{"compound": "Si(001)-2×1 surface without adsorbates", "system": "band of the C-H stretch of CH bonded to three Si (one mode per cell) at the reacting site after the step PH3(g) → PH2* + H* (at the two atoms of one dimer (bare Si and bare C)), 2.4 nm² per periodic cell", "method": "r2SCAN+rVV10", "remark": "the product may have lower forms", "mean length of the stretching bonds [Å]": 1.100, "Cartesian force constant between the bond's two atoms (along the bond) [eV/Å²]": 29.7}
{"compound": "TiN(111), with a full layer of O in the places of the next N, after adsorbing 12.9 F per nm²", "system": "0.93 nm² slab cell", "method": "r2SCAN+rVV10", "remark": "a rebuilt layer, which a real surface needn't reach; from a provisional projection", "mean ICOHP of the intact back bonds to O before the modification (lifted surface Ti bonded to 3 F of the added atoms) [eV]": -4.21, "mean ICOHP of the intact back bonds to O after the modification (lifted surface Ti bonded to 3 F of the added atoms) [eV]": -3.92}
{"compound": "the reaction Pt(CH3)3(Cp)* → Pt(cyclo[CCHCHCHCH])(CH3)3* + H* on Si-terminated PtSi(011) (axes b < a < c)", "method": "harmonic transition-state theory on RPBE//rev-vdW-DF2", "remark": "the reactant is unbound in this method, so this means little", "log10 of the forward rate constant in s⁻¹ (200 °C)": 3.5, "log10 of the forward rate constant in s⁻¹ (300 °C)": 5.1, "log10 of the forward rate constant in s⁻¹ (400 °C)": 6.1}
{"compound": "clean W(110)", "system": "reaction AlMe3 → AlMe2* + Me* (AlMe3 = trimethylaluminium) at a full inhibitor layer of acetic acid (bound by AcOH → C2H3O2* + ½ H2; 7.4 per nm²), A = 1.48 nm², P = 10 Pa", "method": "transition-state theory on rev-vdW-DF2//r2SCAN+rVV10", "remark": "not checked against measurements; from a constrained structure, not a true saddle; the final products' energy is unknown; with estimated vibrations", "log10 of the net rate per site in s⁻¹, ignoring competing reactions (150 °C)": -59.0, "log10 of the net rate per site in s⁻¹, ignoring competing reactions (250 °C)": -48.1, "log10 of the net rate per site in s⁻¹, ignoring competing reactions (350 °C)": -40.7}
{"compound": "bare silicon (001) wafer surface, 2×1 reconstructed", "system": "reaction PH3(g) → PH2* + H* (dissociative adsorption; PH2 goes to the Si atom and H to the Sb atom) at the two atoms of one dimer (bare Si and bare Sb), in-plane supercell area 2.36 nm²", "method": "r2SCAN+rVV10", "length of the new P-Si bond in the product [Å]": 2.27, "length of the new H-Sb bond in the product [Å]": 1.70}
{"compound": "a free-standing (110) film of 6 cation layers cut from tetragonal (P42/nmc) HfO2", "system": "indexed on a 3.6 × 3.6 × 5.2 Å cell, 1×2 cell, bare, held to its symmetry", "method": "HSE06 on r2SCAN+rVV10 geometries", "remark": "not checked against measurements; keeps its phase only while its symmetry is held; the k-mesh can miss a band edge", "electron affinity (from the bulk band edge, mean of both faces) [eV]": 3.07}
{"compound": "InGaZnO4 (amorphous, quench rate = 3 K/ps)", "system": "O atom (neighbours Ga at 1.83 Å (which has 4 O), In at 2.15 Å (3 O), In at 2.21 Å (6 O); 3.85 Å from the defect) at an O vacancy holding one H (charge -1; as H on metal; the missing O was bonded to 1 Ga and 3 Zn; nearest metals Zn at 2.0 Å, Ga at 2.0 Å, In at 2.1 Å, Zn at 2.8 Å and Ga at 2.9 Å)", "method": "HSE06 ΔSCF on r2SCAN geometries", "remark": "not checked against measurements; a learned potential made the glass; metals trap two of the electrons, and in HSE06 such forms are almost never as stable as charge +1; without the cell's charged background, about 0.2 eV higher per unit of positive charge", "core-level O 1s binding-energy shift (relative to its element's mean in the defect-free film) [eV]": -0.51}
{"compound": "polar Pca2₁ phase of Hf0.5Zr0.5O2 with 12.5 cat.% Al and 12.5 cat.% Ta", "system": "stress-free, Hf12Zr12Al4Ta4O64 SQS supercell, one configuration", "method": "DFT (LDA)", "mean static permittivity (at fixed strain)": 24.2, "static permittivity along the long axis a (at fixed strain)": 19.8, "static permittivity along b (at fixed strain)": 26.4, "static permittivity along the polar axis c (at fixed strain)": 26.4}
{"compound": "tetragonal copper dialuminide", "space_group": "I4/mcm, no. 140", "system": "S at a vacancy trap on the Al sublattice, S adjacent to 4 Al and 2 Cu", "method": "DFT-r2SCAN", "shortest S-Al distance [Å]": 2.35, "shortest S-Cu distance [Å]": 2.54, "distance of S from the nearest ideal Al site (a vacated one) [Å]": 1.15}
{"compound": "wurtzite gallium nitride", "space_group": "P6_3mc, no. 186", "system": "P_N, charge +1, spin 1/2, about C1 symmetry, nucleus: Ga with 4 N at 1.92 to 1.97 Å, 4.98 Å from the atom with the most spin", "method": "DD-PBE0 on HSE06 geometries", "quadrupole coupling eQVzz/h of ⁶⁹Ga [MHz]": 11.0, "net spin on the atom (in its Voronoi cell) [electrons]": 0.004}
{"compound": "near-interface Si dangling bond with three Si back-bonds at SiO2/Si(001) in model 3", "system": "0.8 Å into the Si from interface 2, total charge 0, reaction: Si• + H2 → Si-H + H", "method": "HISS", "remark": "one path at one site in one model; the same calculation in HSE06 missed its lab check", "energy of the initial state relative to the neutral dangling bond alone and H2 in the gas [eV]": 0.26, "energy of the transition state relative to the neutral dangling bond alone and H2 in the gas [eV]": 1.30, "reaction energy from separated reactants to separated products [eV]": 1.09}
{"compound": "H + MoOF4 → HF + MoOF3 (abstraction, gas phase)", "method": "ωB97X-D3(BJ)", "Mo-F distance (reacting bond in the first reactant) [Å]": 1.84, "Mo-F Mayer bond order (reacting bond in the first reactant)": 0.90, "Hirshfeld charge on the Mo in the first reactant [e]": 1.13}
{"compound": "the aqueous cleavage of the Hf-O bond of Hf(OH)3-OHf(OH)3 (a cluster model of HfO2) by acid hydrolysis with H3O⁺", "system": "3 further explicit waters, etchant at 1 mol/L, hydrolysis", "method": "LC-ωPBE-D3(BJ)/SMD//B3LYP-D4", "remark": "this method missed its lab check; the change with temperature is unreliable; the metal has fewer neighbors than in many solids, so may react far more easily than its film; the metal may hold too few waters; ωB97M-V's barriers on metals are below measured ones; forms with a further bridge, which can be much lower, were left out", "log10 of the Eyring rate per bond in s⁻¹ (80 °C, 1 mol/L of etchant)": 2.6, "log10 of the Eyring rate per bond in s⁻¹ (160 °C, 1 mol/L of etchant)": 4.2}
{"compound": "amorphous InGaZnO_x (In/Ga/Zn molar ratio 1/1/2)", "system": "Zn atom (bonded to 4 O; to 5 O without the defect; 2.53 Å from the defect) at an O vacancy (charge +2; the missing O was bonded to 1 In, 1 Ga and 2 Zn; nearest metals Zn at 1.8 Å, In at 2.3 Å, Zn at 2.5 Å, Zn at 3.0 Å and Ga at 3.1 Å)", "method": "LAK on r2SCAN geometries", "remark": "such values missed their lab check; a learned potential made the glass; includes a lasting rearrangement of the glass", "quadrupole coupling C_Q of ⁶⁷Zn [MHz]": 35.6}
{"compound": "interstitial O near the a-HfO2/a-SiO2 interface", "system": "0.7 Å from interface 2 in the amorphous SiO2 layer, with 1 Hf and 1 Si nearest neighbors at charge 0 versus 2 Hf and 1 Si at charge -2", "method": "TASK", "remark": "one site in one model; shallow levels aren't counted; the defect moves or rebonds away from this site; its depth differs with its charge", "stable charge with the Fermi level at the VBM of amorphous HfO2 [e]": 0.00, "stable charge with the Fermi level at the CBM of amorphous HfO2 [e]": -2}
{"compound": "amorphous Al2O3 with 7.2 OH per nm²", "system": "Al atom (bonded to 3 C, and to O of the surface) of intact adsorbed AlMe3, coverage 0.90 per nm²", "method": "r2SCAN on r2SCAN+rVV10 geometries", "remark": "one small patch, and a learned potential made the glass; the surface is metastable, as it has a lower form; at best metastable, as a reacted form is lower; a bond of the surface opens", "Bader charge of Al (ground state) [e]": 2.33, "Bader charge of Al (with the core hole, counting its charge) [e]": 2.44, "adsorbate's gain of Bader electrons with the core hole (which overstates the charge transfer)": 0.15}